Calculated properties

[MACE-MPA-0 (machine-learned potential)] Hf3Ir2RhAl3 [P-62m], (10-10) face, 18.6 Å film: E_surf = 1.97 J/m2
[r²SCAN+rVV10] KHgS [C2/m], (001) face, 21.3 Å film (remark: doubtful: it includes the strain energy of another functional's geometry): E_surf = 0.27 J/m2
[optB88-vdW] TaWMo2P4 [P3m1], (11-20) face, 6.4 Å film (remark: doubtful: it includes the strain energy of another functional's geometry): E_surf = 2.52 J/m2
[OFR2] RbAgGaF6 [C2], (100) face, 11.5 Å film (remark: doubtful: it includes the strain energy of another functional's geometry): E_surf = 0.28 J/m2
[GGA-PBEsol] Ru2Ir2CuAl3 [R-3m], (10-10) face, 4.9 Å film: E_surf = 2.78 J/m2
[SevenNet-l3i5 (machine-learned potential)] BaRu2O6 [Pbam], (100) face, 6.0 Å film: E_surf = 0.74 J/m2
[HSE06] TaMo8 [I4/mmm], (110) face, 13.3 Å film (remark: doubtful: it includes the strain energy of another functional's geometry): E_surf = 3.28 J/m2
[GGA-PBEsol] MoMn2Ga [P4/mmm], (110) surface, 4.2 Å film (remark: doubtful): E_surf = 1.93 J/m2
[GGA-PBEsol] Fe2CoPt3 [Cmmm], (010) face, 11.4 Å film: E_surf = 2.53 J/m2
[r²SCAN] ordered Ga0.75Al0.25As [P3m1], (11-20) face, 6.0 Å film: E_surf = 0.71 J/m2
[TM] Mg6La2Ge3 [P-62m], (10-10) surface, 7.1 Å film (remark: doubtful: it includes the strain energy of another functional's geometry): E_surf = 1.07 J/m2
[r²SCAN] Co8Pt3 [C2/m], (100) face, 3.9 Å film: E_surf = 2.35 J/m2